Calculated properties

## intermetallic AgAu5Ga (1 1 2) surface (P4/mmm, tetragonal)
RPBE results
CO adsorption energy (RPBE): -0.23 eV

## cerium rhodium silicide Ce4Rh4Si3 (C2/c, monoclinic), (1 0 0) surface
RPBE results
CO adsorption energy (RPBE): -1.791 eV

## ErMo6S8 (R-3), (11-20) surface
RPBE results
CO adsorption energy (RPBE): -1.00 eV

## L12 Ir3Zr (1 1 1) surface (Pm-3m, cubic)
RPBE results
CO adsorption energy (RPBE): -2.125 eV

## cerium rhodium boride CeRh4B4 (P4_2/nmc, tetragonal), (1 0 0) surface, slab: large
RPBE results
CO adsorption energy (RPBE): -1.986 eV

## intermetallic AgGa (0 1 0) surface (Pnma, orthorhombic)
RPBE results
remark: relaxed again to a b axis 14% longer than its try's
CO adsorption energy (RPBE): -0.01 eV
COOH adsorption energy (RPBE): 0.30 eV
E_ads(CO) − E_ads(COOH) (RPBE): -0.32 eV

## scandium bismuth selenide Sc5Bi4Se (I4/m, tetragonal), (0 0 1) surface
RPBE results
CO adsorption energy (RPBE): -0.68 eV

## terbium rhodium germanide TbRhGe (Pnma, orthorhombic), (2 1 0) surface, slab: large
RPBE results
CO adsorption energy (RPBE): -1.235 eV

## intermetallic HfTi3 (20-21) surface (P6_3/mmc, hexagonal)
RPBE results
CO adsorption energy (RPBE): -3.338 eV

## intermetallic SrRhSn4 (0 0 1) surface (I4/mcm, tetragonal)
RPBE results
CO adsorption energy (RPBE): -0.62 eV
COOH adsorption energy (RPBE): -1.59 eV
E_ads(CO) − E_ads(COOH) (RPBE): 0.97 eV

## Zr4BN3 (1 0 0) surface (Pm-3m, cubic)
RPBE results
CO adsorption energy (RPBE): -1.223 eV

## Zn2InBi5 (Cm), (20-1) surface
RPBE results
remark: relaxed again to a volume 9% larger than its try's
CO adsorption energy (RPBE): -0.02 eV
COOH adsorption energy (RPBE): 0.01 eV
E_ads(CO) − E_ads(COOH) (RPBE): -0.03 eV

## intermetallic TiW8 (I4/mmm, tetragonal)
RPBE results
CO adsorption energy (RPBE): -2.257 eV

## BeZnGe2As4 (I-4), (100) surface
RPBE results
CO adsorption energy (RPBE): -0.71 eV

## calcium nickel phosphide CaNi4P3 (P4/mmm, tetragonal), (1 0 2) surface
RPBE results
CO adsorption energy (RPBE): -1.11 eV